Simulation summary

Compound  Symmetry  Method  Result
K4Au8Ga  C2/m, monoclinic  r2SCAN  nearest neighbours (Au–Ga) 2.44 Å; nearest neighbours (Au–Au) 2.71 Å; nearest neighbours (K–Au) 3.35 Å
Na2HgSnI6  R3, rhombohedral  r²SCAN+rVV10  nearest neighbours (Hg–I) 2.74 Å; nearest neighbours (Sn–I) 2.97 Å; nearest neighbours (Na–I) 3.10 Å
Ca3Th2HfP6  C2/m, monoclinic  r2SCAN  nearest neighbours (Hf–P) 2.71 Å; nearest neighbours (Th–P) 2.88 Å; nearest neighbours (Ca–P) 2.91 Å
La3CrTi3O12  P1  r²SCAN+U  nearest neighbours (Ti–O) 1.81 Å; nearest neighbours (Cr–O) 1.96 Å; nearest neighbours (La–O) 2.43 Å
MnFeBr6  C2/c  r²SCAN+U+rVV10  nearest neighbours (Fe–Br) 2.46 Å; nearest neighbours (Mn–Br) 2.49 Å
Y3MgNi8  R3m, rhombohedral  r2SCAN  nearest neighbours (Ni–Ni) 2.45 Å; nearest neighbours (Y–Ni) 2.82 Å; nearest neighbours (Mg–Ni) 2.85 Å
CuCdF6  R-3, rhombohedral  r2SCAN  nearest neighbours (Cu–F) 1.83 Å; nearest neighbours (Cd–F) 2.20 Å
Sc8CoNi2  C2/m, monoclinic  r2SCAN  nearest neighbours (Sc–Ni) 2.49 Å; nearest neighbours (Sc–Co) 2.69 Å
C21H15F2NO  P2_1, monoclinic  r²SCAN+rVV10  nearest neighbours (C–H) 1.08 Å; nearest neighbours (C–N) 1.30 Å; nearest neighbours (C–O) 1.36 Å; nearest neighbours (C–C) 1.38 Å; nearest neighbours (C–F) 1.38 Å
Rb2TeCl4F2  C2/m, monoclinic  r²SCAN+rVV10  nearest neighbours (Te–F) 2.05 Å; nearest neighbours (Te–Cl) 2.57 Å; nearest neighbours (Rb–F) 2.80 Å
Pt2GaSi  P21/m  r2SCAN  nearest neighbours (Pt–Si) 2.41 Å; nearest neighbours (Pt–Ga) 2.54 Å
KCu4(PO4)3  P-1, triclinic  r2SCAN  nearest neighbours (P–O) 1.50 Å; nearest neighbours (Cu–O) 1.88 Å; nearest neighbours (K–O) 2.69 Å
Ba3PoSe2  P-3m1  r²SCAN+rVV10  nearest neighbours (Ba–Se) 3.33 Å; nearest neighbours (Ba–Po) 3.52 Å
Nb5GaGe2  I4/mcm, tetragonal  r2SCAN  nearest neighbours (Ge–Ge) 2.54 Å; nearest neighbours (Nb–Ge) 2.61 Å; nearest neighbours (Nb–Ga) 2.77 Å
Ag8Zn4Bi  I4/mmm, tetragonal  r2SCAN  nearest neighbours (Zn–Zn) 2.61 Å; nearest neighbours (Ag–Zn) 2.69 Å; nearest neighbours (Ag–Ag) 2.78 Å; nearest neighbours (Ag–Bi) 3.27 Å
Pd5Pt4Ag  P4/mmm  r2SCAN  nearest neighbours (Ag–Ag) 2.77 Å; nearest neighbours (Pd–Pd) 2.77 Å; nearest neighbours (Pd–Pt) 2.77 Å